DFT results

GGA-PBEsol predicts that Mg4Zn3In [P4/mmm, No. 123] (remark: without LO-TO splitting) has a top optical phonon of 270 cm⁻¹.
HISS predicts that Cd4SnS3Se2 [Imm2, No. 44] (constrained to the Pb4SnS3Se2 lattice) (remark: doubtful) has a computed smallest direct gap of 2.069 eV.
SevenNet-l3i5 (machine-learned potential) predicts that PbSnSTe [C2/m, No. 12] (remark: without LO-TO splitting) has a top optical phonon of 162 cm⁻¹.
HSE gives Ca2Rh [I4/mmm] (remark: doubtful: it includes the strain energy of another functional's geometry) an energy of formation of -0.4 eV per atom.